Computed values

Compound & System & Theory & Remark & Result \\
\hline
GaN:Mg (P6₃mc) with [Mg] = 6.1×10²⁰ cm⁻³ (1.39% of Ga sites) & neutral dopants arranged periodically, cell fixed to the undoped r2SCAN cell & DFT-r2SCAN & the same calculation in HSE06 missed its lab check & change from spin-orbit coupling in the optical effective mass (undoped host with as many holes in rigid bands) 0.0 % \\
β-Ga2O3 (C2/m) with Ta on 1.67% of the Ga sites (6.3×10²⁰ cm⁻³) & periodic array of neutral dopants, site beside 6 O, at the undoped r2SCAN lattice & DFT-r2SCAN & the same calculation in HSE06 missed its lab check & change from spin-orbit coupling in the optical effective mass (undoped host with as many electrons in rigid bands) 0.0 % \\